Calculated properties

A Ga atom (with a share of the trapped electrons; neighbours O at 1.87, 1.89 and 1.96 Å; nearest metal Zn at 2.37 Å; 2.72 Å from the defect) at an O vacancy holding one H (charge -1; as H on metal; the missing O was bonded to 1 Ga and 2 Zn; nearest metals Zn at 1.5 Å, Zn at 2.1 Å, Ga at 2.7 Å, Ga at 2.9 Å and Ga at 3.4 Å) in amorphous gallium-zinc oxide (1:1 Ga:Zn) was studied in LAK on r2SCAN geometries (remark: such values missed their lab check; a learned potential made the glass; metals trap two of the electrons; the sign means little, as η is near 1), where its quadrupole interaction constant C_Q of the ⁷¹Ga nucleus equals -24.9 MHz and its electric field gradient asymmetry parameter equals 0.98.